| Formula | Symmetry | Method | Result |
|---|---|---|---|
| La2MgAg3Zn4 | P-4m2 | r2SCAN | reflectance (450 nm) 51 %; reflectance (550 nm) 63 %; reflectance (633 nm) 62 %; reflectance (650 nm) 62 % |
| Mg9In2Bi | P4/mmm | r2SCAN | shear modulus 20.9 GPa; Young's modulus 54.2 GPa; Poisson ratio 0.29; density 3.99 g/cm³; hydrostatic bulk modulus 44.0 GPa; universal anisotropy index 0.04 |
| Ba6NpO8 | Fm-3m | r2SCAN | nearest neighbours (Np–O) 2.27 Å; nearest neighbours (Ba–O) 2.73 Å |
| YSc2PtGa3Ge2 | Amm2 | r2SCAN | colour CIELAB (L*) 77; colour CIELAB (a*) -1; colour CIELAB (b*) -2; colour CIELAB (C*) 2 |